Calculated properties

- Pd2CuSn (Pmma, no. 51): DFT (r2SCAN) DOS(E_F) 0.56 per eV per atom
- SmCuSb2 (P4/nmm, no. 129): DFT (r2SCAN) EFG V_zz (Cu) 0.01 ×10²¹ V/m²
- Ba4CaCu2Fe4F28 (C2, no. 5): r2SCAN+U mean Bader atomic volume of barium 23.8 Å^3, mean Bader atomic volume of calcium 11.3 Å^3, mean Bader atomic volume of copper 7.4 Å^3, mean Bader atomic volume of iron 7.2 Å^3, mean Bader atomic volume of fluorine 13.9 Å^3
- Zn2MnNbO6 (P1, no. 1): r2SCAN+U electron effective mass m_n* (density of states) 2.5 m_e, N_c at 300 K 1e+20 cm^-3, energy difference from the first conduction band to the next with the same spin 1.27 eV, m_h* 2.0 m_e, density of states effective mass of holes 2.3 m_e, VB effective density of states at 300 K 8.8e+19 cm^-3